Computed values

Q: What does r2SCAN+rVV10 shifted to the HSE06 gap give for monoclinic AlAgCl5 in No. 15?
A: The refractive index at 589 nm (at 23° from c) is 1.45, the refractive index at 589 nm (at 44° from a) is 2.14 and the refractive index at 589 nm (along b) is 2.33.

Task: estimate the DFT-r2SCAN result for orthorhombic Mn4GeP in No. 62.
Answer: nearest neighbours (Mn–P) 2.37 Å and nearest neighbours (Mn–Ge) 2.42 Å